formula, system, method, remark, result
a-SiO2 in the dried state (surface concentration of free OH: 1.4/nm²) with Si sites that are strained and exposed, "reaction SiH3Me → SiCH5* + H* (SiH3Me = methylsilane), supercell area 1.45 nm², p_gas = 10 Pa", transition-state theory on r2SCAN+rVV10, this method missed its lab check on sticking probabilities; one patch of a glass that a learned potential made; the slab has a lower form; with estimated vibrations, "log10 of the attempt frequency for reaction from the adsorbed state in s⁻¹ at 250 °C 11.2; log10 k_fwd (k_fwd in s⁻¹, adsorbed reactant) at 250 °C 7.6"
bare Ru(0001), "reaction Hf(NMe2)4 → Hf(NMe2)3* + NMe2* (Hf(NMe2)4 = tetrakis(dimethylamido)hafnium) at a full inhibitor layer of 1-hexyne (bound by BuCCH → C6H9* + ½ H2; 6.3 per nm²), less one molecule per cell,, 1.57 nm² cell, gas at 10 Pa", transition-state theory on r2SCAN+rVV10, "not checked against measurements; from a constrained structure, not a true saddle; with estimated vibrations", "log10 of the attempt frequency for reaction from the adsorbed state in s⁻¹ at 250 °C 8.6; log10 k_fwd (k_fwd in s⁻¹, adsorbed reactant) at 250 °C -46.6"
"Mo (110), bare", "reaction SiMe2(nOct)(NMe2) → SiMe2(nOct)* + NMe2* (SiMe2(nOct)(NMe2) = (dimethylamino)dimethyl(octyl)silane), supercell area 1.54 nm², p_gas = 10 Pa", transition-state theory on r2SCAN+rVV10, this method missed its lab check on sticking probabilities; crowded by its periodic images; with estimated vibrations, "log10 of the attempt frequency for reaction from the adsorbed state in s⁻¹ at 250 °C 11.2; log10 k_fwd (k_fwd in s⁻¹, adsorbed reactant) at 250 °C 6.7"
"Co (0001), bare", "reaction [C5H14NSi]* + Hf(NMe2)4 → NMe2* + [C5H14NSi]Hf(NMe2)3* (Hf(NMe2)4 = tetrakis(dimethylamido)hafnium) at a full inhibitor layer of (dimethylamino)trimethylsilane (bound by SiMe3(NMe2) → SiC5H14N* + ½ H2; 2.0 per nm²), less one molecule per cell,, supercell area 1.47 nm², p_gas = 10 Pa", transition-state theory on r2SCAN+rVV10, "not checked against measurements; a structure isn't fully relaxed; from a constrained structure, not a true saddle; with estimated vibrations", "log10 of the attempt frequency for reaction from the adsorbed state in s⁻¹ at 250 °C 9.9; log10 k_fwd (k_fwd in s⁻¹, adsorbed reactant) at 250 °C -10.8"
"W (110), bare", "reaction HfCpCl3 → C5H4Cl3Hf* + H* (by C-H scission; HfCpCl3 = trichloro(cyclopentadienyl)hafnium) at a full inhibitor layer of acetic acid (bound by AcOH → C2H3O2* + ½ H2; 7.4 per nm²), less one molecule per cell,, supercell area 1.48 nm², p_gas = 10 Pa", transition-state theory on r2SCAN+rVV10, "not checked against measurements; from a constrained structure, not a true saddle; with estimated vibrations", "log10 of the attempt frequency for reaction from the adsorbed state in s⁻¹ at 250 °C 12.2; log10 k_fwd (k_fwd in s⁻¹, adsorbed reactant) at 250 °C -23.4"
β-Si3N4(0001) with 6.0 OH and 6.0 NH per nm², "reaction O-H* + Ru(tmm)(CO)3 → O-Ru(CO)3(tmm·H)* (Ru(tmm)(CO)3 = tricarbonyl(trimethylenemethane)ruthenium) at a full inhibitor layer of bis(dimethylamino)dimethylsilane (bound by SiMe2(NMe2)2 + H* → SiC4H12N* + C2H7N; 2.0 per nm²), 1.50 nm² cell, gas at 10 Pa", transition-state theory on r2SCAN+rVV10, "not checked against measurements; a structure isn't fully relaxed; from a constrained structure, not a true saddle; the slab has a lower form; with estimated vibrations", "log10 of the attempt frequency for reaction from the adsorbed state in s⁻¹ at 250 °C 12.9; log10 k_fwd (k_fwd in s⁻¹, adsorbed reactant) at 250 °C -24.6"
clean TiN(100) surface, "reaction Hf(OiPr)4 → Hf(OiPr)3* + OiPr* (Hf(OiPr)4 = tetraisopropoxohafnium), supercell area 1.78 nm², p_gas = 10 Pa", transition-state theory on r2SCAN+rVV10, this method missed its lab check on sticking probabilities; with estimated vibrations, "log10 of the attempt frequency for reaction from the adsorbed state in s⁻¹ at 250 °C 12.3; log10 k_fwd (k_fwd in s⁻¹, adsorbed reactant) at 250 °C -6.1"
"hydroxylated monoclinic ZrO2(-111), with 4.5 bridging OH per nm²", "reaction MoCl5 → MoCl4* + Cl* at a full inhibitor layer of acetic acid (bound by AcOH + OH* → C2H3O2* + H2O; 4.5 per nm²), less one molecule per cell,, 1.33 nm² cell, gas at 10 Pa", transition-state theory on r2SCAN+rVV10, not checked against measurements; a higher saddle may lie on the way; an unconfirmed saddle; with estimated vibrations, "log10 of the attempt frequency for reaction from the adsorbed state in s⁻¹ at 400 °C 13.6; log10 k_fwd (k_fwd in s⁻¹, adsorbed reactant) at 400 °C 8.1"
amorphous TiO2 with 4.1 OH/nm², "reaction MoCl5 → MoCl4* + Cl* at a full inhibitor layer of butylphosphonic acid (bound by BuPO3H2 + OH* → PC4H10O3* + H2O; 3.4 per nm²), less one molecule per cell,, supercell area 1.46 nm², p_gas = 10 Pa", transition-state theory on r2SCAN+rVV10, "not checked against measurements; from a constrained structure, not a true saddle; one patch of a glass that a learned potential made; the reference layer relaxed to a lower form; with estimated vibrations", "log10 of the attempt frequency for reaction from the adsorbed state in s⁻¹ at 400 °C 13.2; log10 k_fwd (k_fwd in s⁻¹, adsorbed reactant) at 400 °C 3.7"
amorphous Al2O3 with 7.2 OH/nm², "reaction O-H* + AlMe2(OiPr) → O-AlMe2* + iPrOH (AlMe2(OiPr) = isopropoxodimethylaluminium) at a full inhibitor layer of bis(dimethylamino)dimethylsilane (bound by SiMe2(NMe2)2 + H* → SiC4H12N* + C2H7N; 1.8 per nm²), supercell area 1.11 nm², p_gas = 10 Pa", transition-state theory on r2SCAN+rVV10, not checked against measurements; one patch of a glass that a learned potential made; the slab has a lower form; with estimated vibrations, "log10 of the attempt frequency for reaction from the adsorbed state in s⁻¹ at 250 °C 14.8; log10 k_fwd (k_fwd in s⁻¹, adsorbed reactant) at 250 °C 0.2"
"bare tetragonal W2N(001), of the β-Mo2N type", "reaction aniline → NHPh* + H* (by N-H scission, on the surface's metal atoms), 1.46 nm² cell, gas at 10 Pa", transition-state theory on r2SCAN+rVV10, this method missed its lab check on sticking probabilities; the slab has a lower form; with estimated vibrations, "log10 of the attempt frequency for reaction from the adsorbed state in s⁻¹ at 250 °C 12.4; log10 k_fwd (k_fwd in s⁻¹, adsorbed reactant) at 250 °C 4.8"
Cu2O(100) slab with 5.6 bridge-bonded OH per nm² (native Cu oxide model), "reaction [C4H10O3P]* + Ru(tmm)(CO)3 → [C4H10O3P]Ru(tmm)(CO)2* + CO (Ru(tmm)(CO)3 = tricarbonyl(trimethylenemethane)ruthenium) at a full inhibitor layer of butylphosphonic acid (bound by BuPO3H2 + OH* → PC4H10O3* + H2O; 5.6 per nm²), less one molecule per cell,, supercell area 1.43 nm², p_gas = 10 Pa", transition-state theory on r2SCAN+rVV10, "not checked against measurements; from a constrained structure, not a true saddle; other bonds change too; the reference layer relaxed to a lower form; with estimated vibrations", "log10 of the attempt frequency for reaction from the adsorbed state in s⁻¹ at 250 °C 12.4; log10 k_fwd (k_fwd in s⁻¹, adsorbed reactant) at 250 °C -31.4"
amorphous HfO2 with 6.7 OH/nm², "reaction OH* + CF3C2H4SH → C3H4F3S* + H2O, supercell area 1.19 nm², p_gas = 10 Pa", transition-state theory on r2SCAN+rVV10, this method missed its lab check on sticking probabilities; one patch of a glass that a learned potential made; with estimated vibrations, "log10 of the attempt frequency for reaction from the adsorbed state in s⁻¹ at 250 °C 13.6; log10 k_fwd (k_fwd in s⁻¹, adsorbed reactant) at 250 °C 12.9"
"Pt (111), bare", "reaction MoO2Cl2 → MoO2Cl* + Cl* at a full inhibitor layer of butanethiol (bound by BuSH → C4H9S* + ½ H2; 5.4 per nm²), supercell area 1.67 nm², p_gas = 10 Pa", transition-state theory on r2SCAN+rVV10, "not checked against measurements; from a constrained structure, not a true saddle; the top may be a constrained point on the way into the layer; with estimated vibrations", "log10 of the attempt frequency for reaction from the adsorbed state in s⁻¹ at 400 °C 13.1; log10 k_fwd (k_fwd in s⁻¹, adsorbed reactant) at 400 °C 1.7"
"Cu (111), bare", "reaction Hf(NMe2)4 → Hf(NMe2)3* + NMe2* (Hf(NMe2)4 = tetrakis(dimethylamido)hafnium) at a full inhibitor layer of pyridine (bound by pyridine → C5H4N* + ½ H2; 4.7 per nm²), less one molecule per cell,, supercell area 1.48 nm², p_gas = 10 Pa", transition-state theory on r2SCAN+rVV10, "not checked against measurements; from a constrained structure, not a true saddle; the inhibitors move aside, over an unknown barrier; with estimated vibrations", "log10 of the attempt frequency for reaction from the adsorbed state in s⁻¹ at 250 °C 9.9; log10 k_fwd (k_fwd in s⁻¹, adsorbed reactant) at 250 °C -18.0"